First-principles data

- Mn3Hg3S4Te2 [P3m1], on the lattice of Zn3Hg3S4Te2: DFT-r2SCAN nearest-neighbor distance averaged over all atoms 2.510 Å, mean distance d_avg of the 4 nearest atoms from the Mn site 2.493 Å
- SbBTe [R-3m]: rVV10 volume 22.2 Å³ per atom
- Cs2YbBrCl3 [C2/m]: DFT-PBEsol (remark: 4f levels left out) calculated bandgap energy 4.87 eV
- U2RuGa8 [P4/mmm], +2.4% uniaxial strain along [001]: DFT (LDA) (remark: not the ground state) density of states N(E) averaged over approximately E_F ± 0.4 eV 1.225 states/eV per atom, spin polarisation of the electronic states near the Fermi level 27.07 %, maximum atom-resolved spin moment 1.108 μ_B
- TaMoCN [P3m1], P3m1 order with 6% unlike pairs: PET-MAD-S 1.6 (machine-learned potential) ΔE_f -0.55 eV atom⁻¹
- Mn2Mo2Cr3Ru [Pmmm]: MACE-MPA-0 (machine-learned potential) volume 13.5 Å³ per atom
- Sc3Co2Ga [P4/mmm], spins alternating (100) planes: DFT-PBEsol calculated bandgap energy 0.00 eV
- TaNiSi3 [Cmmm]: DFT-HSE06 calculated bandgap energy 0.00 eV
- Li3CrH6 [C2/m]: DFT (LDA) (remark: doubtful) hole conductivity effective mass (directional harmonic mean) 5.699 m₀
- K2GeClBr5 [I4mm]: CAM-B3LYP calculated bandgap energy 4.72 eV
- MnCo2Tl3 [P4/mmm]: DFT-HSE06 density of states N(E) averaged over approximately E_F ± 0.2 eV 0.319 states/eV per atom, spin polarisation of the electronic states near the Fermi level 4.00 %, maximum atom-resolved spin moment 4.682 μ_B
- Al4CO4 [Cmc2_1], +2.25% shear strain between [010] and [100]: MGGAC calculated smallest direct gap 4.841 eV
- Cr3Ni [Pm-3n]: MS-PBEl density of states N(E) averaged over approximately E_F ± 0.2 eV 1.396 states/eV per atom
- Pb3CdSSe3 [P4mm], +1% biaxial strain in the (001) plane: PET-OMat-S (machine-learned potential) strain energy 2.012 meV per atom, mean biaxial stress (tension positive) 1.125 GPa
- SrCaHf2O6 [Pmn2_1]: TM (remark: doubtful) hole conductivity effective mass (directional harmonic mean) 3.623 m₀
- Ni4SiGe3 [Pm], +3% biaxial strain in the (010) plane: DFT-r2SCAN a-axis lattice constant 5.447 Å, b-axis lattice constant 3.249 Å, c lattice constant 5.936 Å, crystallographic density D_x 7.598 g/cm3, nearest-neighbor distance averaged over all atoms 2.329 Å, shortest Si–X distance (X in the first shell) 2.274 Å